Hf2Ir3Ni3 (Pmmm), +0.75% biaxial strain in the (010) plane by MACE-MPA-0 (machine-learned potential) => strain energy 1.685 meV per atom, ⟨σ$_∥$⟩ (tension positive) 2.445 GPa
monoclinic Ba$_3$Ag$_2$Sb$_4$ (C2/m, monoclinic), shear strain of +4.5% between the [001] and [010] directions by PET-MAD-S 1.6 (machine-learned potential) => strain energy 3.076 meV per atom, shear stress τ 0.648 GPa
hexagonal niobium diboride, shear strain of +3% between the [11$\bar{2}$0] and [0001] directions by SevenNet-l3i5 (machine-learned potential) => strain energy 4.179 meV per atom, shear stress τ 4.761 GPa
rhombohedral Ti$_3$Te$_4$ (R$\bar{3}$, rhombohedral), biaxially strained by +1% in the (0001) plane by PET-OMat-S (machine-learned potential) => strain energy 0.803 meV per atom, ⟨σ$_∥$⟩ (tension positive) 0.433 GPa
Hf4AlC2Se (P-6m2), +1.5% biaxial strain in the (0001) plane by PET-MAD-S 1.6 (machine-learned potential) => strain energy 6.484 meV per atom, ⟨σ$_∥$⟩ (tension positive) 4.273 GPa
trigonal CaLaPd$_2$As$_2$ (P$\bar{3}$m1, trigonal), biaxially strained by -0.75% in the (0001) plane by SevenNet-l3i5 (machine-learned potential) => strain energy 1.230 meV per atom, ⟨σ$_∥$⟩ (tension positive) -1.186 GPa
rhombohedral Ba$_2$Pd$_6$GaAs (R$\bar{3}$m, rhombohedral), -1% uniaxial strain parallel to [0001] by MACE-MPA-0 (machine-learned potential) => strain energy 0.286 meV per atom, longitudinal stress in uniaxial tension (+) or compression (−) -0.409 GPa
orthorhombic Ti$_3$MoAl$_2$ (Cmmm, orthorhombic), +3% biaxial strain in (100), no Poisson relaxation by EAM (force field) => strain energy 19.52 meV per atom, ⟨σ$_∥$⟩ (tension positive) 5.479 GPa
monoclinic W$_4$S$_4$Te$_3$Se (Cm, monoclinic), -1.6% uniaxial strain parallel to [010] by PET-MAD-S 1.6+D3(BJ) (machine-learned potential) => strain energy 2.964 meV per atom, longitudinal stress in uniaxial tension (+) or compression (−) -2.881 GPa
trigonal MoSiGe (P3$_2$12, trigonal), biaxially strained by +1.5% in the (11$\bar{2}$0) plane by PET-MAD-S 1.6 (machine-learned potential) => strain energy 7.751 meV per atom, ⟨σ$_∥$⟩ (tension positive) 5.761 GPa
RbCl2 (I4/mmm), +3% biaxial strain in the (110) plane, other dimensions held by PET-MAD-S 1.6 (machine-learned potential) => strain energy 5.601 meV per atom, ⟨σ$_∥$⟩ (tension positive) 0.782 GPa
LiLa2RuO6 (P21/c), +1.2% biaxial strain in the (001) plane by SevenNet-l3i5 (machine-learned potential) => strain energy 1.619 meV per atom, ⟨σ$_∥$⟩ (tension positive) 1.690 GPa
FePt3Ni8 (P2/m), +3% biaxial strain in the (100) plane by SevenNet-l3i5 (machine-learned potential) => strain energy 17.69 meV per atom, ⟨σ$_∥$⟩ (tension positive) 7.370 GPa
Ni3Cu5 (P4mm), -1% uniaxial strain along [110] by EAM (force field) => strain energy 0.614 meV per atom, longitudinal stress in uniaxial tension (+) or compression (−) -1.736 GPa
orthorhombic BaCu$_2$SiSe$_4$ (I222, orthorhombic), -0.8% uniaxial strain parallel to [100] by SevenNet-0 (machine-learned potential) => strain energy 0.263 meV per atom, longitudinal stress in uniaxial tension (+) or compression (−) -0.397 GPa
Mn5Si3 (P63/mcm), -1% biaxial strain in the (0001) plane by r2SCAN meta-GGA => strain energy 4.054 meV per atom, ⟨σ$_∥$⟩ (tension positive) -5.627 GPa
monoclinic Sc$_5$GaN$_6$ (C2/m, monoclinic), +3% biaxial strain in (001), no Poisson relaxation by HSE06 hybrid DFT (remark: doubtful: two programs disagree under PBEsol) => strain energy 31.96 meV per atom
rhombohedral Hg$_2$Cd$_3$Te$_5$ (R3m, rhombohedral), biaxially strained by +2% in the (11$\bar{2}$0) plane by Stillinger-Weber (force field) => strain energy 5.991 meV per atom, ⟨σ$_∥$⟩ (tension positive) 1.401 GPa
stannite-type Cu$_2$HgSnSe$_4$, biaxially strained by +1% in the (001) plane by AM05 => strain energy 0.807 meV per atom, ⟨σ$_∥$⟩ (tension positive) 0.507 GPa
MoPd8 (I4/mmm), +1.5% biaxial strain in the (001) plane by MACE-MPA-0 (machine-learned potential) => strain energy 3.457 meV per atom, ⟨σ$_∥$⟩ (tension positive) 2.297 GPa
MgB4 (Pnma), +3.6% biaxial strain in the (001) plane by DFT (PBEsol) => strain energy 20.50 meV per atom, ⟨σ$_∥$⟩ (tension positive) 10.05 GPa
monoclinic Sn$_2$HfF$_8$ (C2/m, monoclinic), biaxially strained by -0.75% in the (001) plane by rev-vdW-DF2 => strain energy 0.453 meV per atom, ⟨σ$_∥$⟩ (tension positive) -0.414 GPa
carbon dioxide-III, biaxially strained by +1.5% in the (010) plane by rVV10 => strain energy 0.331 meV per atom, ⟨σ$_∥$⟩ (tension positive) 0.249 GPa
cubic ReSTe (F$\bar{4}$3m, cubic), biaxially strained by +1% in the (111) plane by r2SCAN meta-GGA => strain energy 2.227 meV per atom, ⟨σ$_∥$⟩ (tension positive) 1.621 GPa